DFT results

| Crystal | Space group | System | Theory | Surface energy per unit area [J m-2] |
|---|---|---|---|---|
| (110) SnMgCaO4 surface | Imma | terminated by a half-occupied layer of Ca, with 2 O beneath | r²SCAN | 1.1 |
| (102) chalcopyrite AlAgS2 surface | - | S-terminated, with Ag2Al2S2 beneath | r²SCAN | 0.6 |
| (10-12) Mg2CaN2 surface | P-3m1 | N-terminated, with Mg beneath | r²SCAN | 1.4 |
| (10-1) C5H10CuO6 surface | P21 | terminated by H (out of H3O4), with H2O4 (out of H3O4) and H beneath | r2SCAN+rVV10 | 0.4 |
| (10-10) Sr3Se2S surface | P-3m1 | terminated by Se (out of SrSe), with Sr (out of SrSe) and SrS beneath | r2SCAN+rVV10 | 1.2 |
| (111) pyrite-type PdF2 surface | - | terminated by 3 F, with F beneath | r²SCAN | 0.7 |
| (010) Zn4IrNiLa2 surface | Amm2 | Zn4IrNiLa2-terminated, with Zn4IrNiLa2 beneath | r²SCAN | 1.2 |
| (0001) CrSiTe3 surface | R-3 | terminated by 3 Te, with Si beneath | r2SCAN+rVV10 | 0.1 |
| (100) ScGeO surface | P4/nmm | ScGeO-terminated, with ScGeO beneath | r²SCAN | 1.1 |
| (100) Sn2Cd2Sb3As surface | C2 | terminated by a half-occupied layer of Sb, with CdSn beneath | r2SCAN+rVV10 | 0.6 |
| (111) Pt2CoCr surface | P4/mmm | Pt2CoCr-terminated, with Pt2CoCr beneath | r²SCAN | 1.9 |
| (112) TiBa3O5 surface | I4/mcm | terminated by a half-occupied layer of Ba, with O beneath | r²SCAN | 0.8 |